First-principles data

formula & space group & case & theory & result \\
\hline
AgScF4 & P2_1/c & - & r²SCAN & gap slope with pressure 14.6 meV/GPa; calculated gap slope with log volume -0.54 eV; calculated least direct gap slope with log volume -0.77 eV; hydrostatic bulk modulus 36.8 GPa \\
La4GaBiO & Cmcm & - & r2SCAN+rVV10 & nearest neighbours (La–O) 2.35 Å; nearest neighbours (La–Ga) 3.16 Å; nearest neighbours (La–Bi) 3.38 Å \\
Sr3ScIn4 & P4/mmm & - & r²SCAN & interband ε2 (0.5 eV) 57; interband ε2 (0.75 eV) 39; interband ε2 (1 eV) 24; interband ε2 (1.25 eV) 19; interband ε2 (1.5 eV) 18; interband ε2 (2 eV) 14 \\
Am2AtBr3 & P63mc & - & r2SCAN+rVV10 & hole mass (in the ab plane) 2.5 m_e \\
C26H18I2N2Pd & P-1 & - & HSE & calculated band gap 2.55 eV \\
La2AgAu4Zn3 & P-4m2 & - & r²SCAN & nearest neighbours (Au–Zn) 2.53 Å; nearest neighbours (Ag–Au) 2.73 Å; nearest neighbours (La–Au) 3.29 Å \\
Ba4Pt2In3 & C2/m & - & r²SCAN & interband ε2 (0.5 eV) 60; interband ε2 (0.75 eV) 40; interband ε2 (1 eV) 27; interband ε2 (1.25 eV) 25; interband ε2 (1.5 eV) 20; interband ε2 (2 eV) 12 \\
Zr3Ti3CoAs2 & P-62m & - & r²SCAN & field gradient Vzz (As) -3.02 ×10²¹ V/m²; field gradient's asymmetry (As) 0.00; quadrupole coupling size (As) 22.7 MHz; highest NQR line (As) 11.4 MHz \\
YNi6Pt6 & Immm & - & r²SCAN & formation energy -0.35 eV per atom \\
Pt2PdGe & Fmmm & - & HSE & calculated band gap with spin-orbit coupling 0.00 eV \\
Rh8SnGe2 & Immm & 119Sn Mössbauer resonance & r²SCAN & isomer shift against CaSnO3 or SnO2 (Sn) 1.26 mm/s; quadrupole splitting (Sn) -0.27 mm/s; field gradient Vzz (Sn) 2.95 ×10²¹ V/m²; field gradient's asymmetry (Sn) 0.81 \\
KAuI6 & P-1 & - & r2SCAN+rVV10 & field gradient Vzz (K) 1.20 ×10²¹ V/m²; field gradient's asymmetry (K) 0.75; quadrupole coupling size (K) 1.75 MHz; highest NQR line (K) 0.954 MHz \\